Formula & Case & Method & Remark & Result \\
\hline
H-terminated Ge(110) except at the reaction site & reaction SiH4(g) → SiH3* + H* (dissociative adsorption) at two bonded surface atoms (bare Ge and bare Ge), A = 1.36 nm² per surface cell & rev-vdW-DF2//r2SCAN+rVV10 & r2SCAN+rVV10 missed its lab check on barriers & activation barrier (from the adsorbed state) 0.87 eV; transition-state energy (relative to the separated reactants) 0.63 eV; reverse barrier 1.82 eV; overall barrier (largest rise from any state to a later one) 0.87 eV \\
β-Si3N4(0001) with 6.0 NH2 and 6.0 NH per nm² & reaction N-H* + ZrCl4 → N-ZrCl3* + HCl (first ligand exchange), 1.50 nm² cell & r2SCAN+rVV10 & this method missed its lab check on barriers; a higher saddle may lie on the way; other bonds change too & activation barrier (from the adsorbed state) 1.09 eV; overall barrier (largest rise from any state to a later one, desorption included) 1.32 eV \\
non-crystalline TiO$_{2}$ & reaction Ti-O + H2 → Ti-H + H-O of one molecule with one Ti-O bond, for one 1.87 Å Ti–O bond chosen for its low-energy transition state, attacked Ti coordinated by 5 O, leaving O by 3 Ti, Ti–O–Ti angles 101° and 124° to that bond & r2SCAN on r2SCAN+rVV10 geometries & barely checked against measurements; a learned potential made the glass; other bonds change too; probably about 0.2 eV too low, to judge by coupled cluster on molecules; the search is unsure in glasses with a metal; reducing the cations instead may be far more favourable; includes the molecule's move from another atom, where it may react more easily; the attacked bond doesn't fully break & activation barrier (from the molecule's lowest state beside the bond) 0.45 eV \\
otherwise H-covered 4H-SiC(000$\bar{1}$) & reaction C2H5* → H* + C2H4(g) (β-hydride elimination; the group's β H atom goes to the C atom that bore the alkyl) at two neighbouring top atoms (C-C2H5 and C-H), A = 0.98 nm² per surface cell & r2SCAN+rVV10 & not checked against measurements; a lower path may exist & activation barrier 4.01 eV; reverse barrier (from the adsorbed products) 3.27 eV \\
a-SiO$_{2}$ (4.1 OH/nm²) & etch step (*O)2SiF2 + COF2(g) → (*O)SiF3 + *OCOF (COF2 breaking the Si-O back bond; once the site has reacted with 1 HF), reacting Si: initial d(Si-F) = 1.57, 1.58 Å, d(Si-O) = 1.59, 1.61 Å, 1.61 Å bond broken, 1.45 nm² supercell & r2SCAN+rVV10 & this method missed its lab check on barriers; one patch of a glass that a learned potential made; one site of one small amorphous model; the surface is metastable, as it has a lower form & activation barrier (from the adsorbed state) 1.80 eV; transition-state energy (relative to the separated reactants) 1.23 eV; reverse barrier 1.83 eV \\
non-crystalline In$_{2}$O$_{3}$ & reaction In-O + H2O → In-OH + H-O of one molecule with one In-O bond, at one representative 2.23 Å In–O bond, attacked In coordinated by 6 O, leaving O by 4 In at 101°, 103° and 114° to that bond & r2SCAN+rVV10 & barely checked against measurements; a learned potential made the glass; other bonds change too; probably about 0.2 eV too low, to judge by coupled cluster on molecules; the search is unsure in glasses with a metal; includes the molecule's move from another atom, where it may react more easily & activation barrier (from the molecule's lowest state beside the bond) 1.33 eV \\
clean Al-adatom-reconstructed AlN(0001)-2×2 & reaction H2(g) → H* + H* (dissociative adsorption; H goes to the Al rest atom and H to the Al adatom) at an adatom and the nearest rest atom (bare Al and bare Al), in-plane supercell area of 1.00 nm² & rev-vdW-DF2//r2SCAN+rVV10 & r2SCAN+rVV10 missed its lab check on barriers & activation barrier (from the adsorbed state) 0.07 eV; transition-state energy (relative to the separated reactants) -0.16 eV; reverse barrier 1.23 eV \\
Si(100) (2×1) surface with two H per dimer, one on each dimer atom & reaction Si-H* + MoO2Cl2 → Si-Cl* + MoHO2Cl (ligand's swap with surface hydrogen), A = 1.18 nm² per surface cell & rev-vdW-DF2//r2SCAN+rVV10 & not checked against measurements & activation barrier (from the adsorbed state) 0.93 eV; transition-state energy (relative to the separated reactants) 0.55 eV; reverse barrier (from the adsorbed products) 0.47 eV; overall barrier (largest rise from any state to a later one, desorption included) 0.93 eV \\
bare Cu(111) & reaction Mo(MeCp)(CO)2(NO) → Mo(MeCp)(CO)(NO)* + CO* (Mo(MeCp)(CO)2(NO) = dicarbonyl(methylcyclopentadienyl)(nitrosyl)molybdenum), 0.88 nm² cell & rev-vdW-DF2//r2SCAN+rVV10 & r2SCAN+rVV10 missed its lab check on barriers; a lower path may exist; the saddle may be that of another motion & activation barrier (from the adsorbed state) 0.48 eV; transition-state energy (relative to the separated reactants) -0.26 eV \\
Cu$_{2}$O(100) with bridging OH at an areal density of 5.6/nm², standing in for copper's native oxide & reaction O-H* + HfCl4 → O-HfCl3* + HCl, A = 1.43 nm² per cell & optB88-vdW//r2SCAN+rVV10 & r2SCAN+rVV10 missed its lab check on barriers & activation barrier (from the adsorbed state) 0.86 eV; transition-state energy (relative to the separated reactants) -0.68 eV \\
hydroxylated monoclinic ZrO2(001), with 7.5 bridging OH per nm² & reaction O-H* + Zr(NMe2)4 → O-Zr(NMe2)3* + HNMe2 (first ligand exchange), 1.07 nm² cell & r2SCAN+rVV10 & this method missed its lab check on barriers; no saddle was found; the barrier from the intact adsorbed state is unknown & activation barrier (from the start of the path) 0.00 eV \\
bare W(110) slab & reaction C4H10O3P* + H2 → BuPO3H2 + H* at a full inhibitor layer of butylphosphonic acid (bound by BuPO3H2 → PC4H10O3* + ½ H2; 5.4 per nm²), A = 1.48 nm² per cell & r2SCAN+rVV10 & this method missed its lab check on layers' densities and losses & activation barrier (from the adsorbed state) 1.49 eV; transition-state energy (relative to the separated reactants) 1.39 eV; reaction energy (from the separated reactants to the adsorbed products) 0.96 eV; reaction energy (from the separated reactants to the separated products) 2.84 eV; reaction energy (from the separated reactants to the separated products, with the surface annealed) 2.61 eV; desorption energy of the gaseous product 1.88 eV \\